Calculated properties

Calculations on monoclinic Ba$_2$Bi$_2$O$_5$(10$\bar{1}$)/cubic SnTe(111) with r2SCAN+rVV10 yield a work of separation of 0.630 J/m², a shortest distance across of 2.15 Å and an interface dipole of -1.80 eV.
With r2SCAN+rVV10, we obtain for SiC(110) (F$\bar{4}$3m)/cubic SrO(100), lattice match 2 a work of separation of 1.32 J/m², a shortest distance across of 1.68 Å and an interface dipole of 3.17 eV.
With r2SCAN+rVV10, we obtain for Ia-3 Tm2O3(110) on F-43m BeSe(110) a work of separation of 1.92 J/m², a shortest distance across of 1.54 Å and an interface dipole of -3.15 eV.
With r2SCAN+rVV10, we obtain for KCl(001) (rock salt type) covered by Cu(111) a spacing of 2.90 Å.
With r2SCAN, we obtain for Sc$_3$SnO (Pm$\bar{3}$m) a volume of 17.4 Å³/atom.
Calculations on the cubic Si(110)/columbite-type CaNb$_2$O$_6$(010) interface with r2SCAN+rVV10 with HSE06 band edges yield a valence offset (film less substrate) of 4.47 eV and a conduction offset (film less substrate) of 0.299 eV.
Calculations on the cubic HfO$_2$(110)/cubic RbCl(100) interface with r2SCAN+rVV10 with HSE06 band edges yield a valence offset (film less substrate) of 0.878 eV and a conduction offset (film less substrate) of 0.0182 eV.
Calculations on monoclinic BaBiO$_3$(20$\bar{1}$)/trigonal PtS$_2$(0001) with r2SCAN+rVV10 yield a work of separation of 0.350 J/m², a shortest distance across of 3.11 Å and an interface dipole of -1.61 eV.